[RPBE] Ni5V in #10, (001) surface (remark: on (001), next to Ni): activation barrier Ea for dissociating gaseous CO2 on the surface, calculated with the RPBE functional = 1.23 eV, RPBE energy of the CO2 dissociation transition state relative to the gas-phase molecule and clean surface = 1.23 eV, RPBE dissociative adsorption energy of CO2 (adjacent fragments) = 0.51 eV
[RPBE] Pd3Pt3SiSn2 in #189, (11-21) surface (remark: on the PtSi side of (11−21), nearest to Pt and Si): activation barrier Ea for dissociating gaseous CO2 on the surface, calculated with the RPBE functional = 0.78 eV, RPBE dissociative adsorption energy of CO2 (adjacent fragments) = 0.36 eV
[RPBE] MgV6Cu7 in C2/m, (001) surface (remark: on (001), C next to Cu, O to Cu and Mg): activation barrier Ea for dissociating gaseous CO2 on the surface, calculated with the RPBE functional = 0.67 eV, DFT-RPBE CO2 dissociation barrier relative to the adsorbed molecule = 0.93 eV, RPBE energy of the CO2 dissociation transition state relative to the gas-phase molecule and clean surface = 0.67 eV, RPBE dissociative adsorption energy of CO2 (adjacent fragments) = 0.32 eV